DFT results

| formula | space group | functional | volume [Å³/atom] |
|---|---|---|---|
| Zr2PtNiGe4 | Pm, monoclinic | DFT-PBEsol | 17.0 |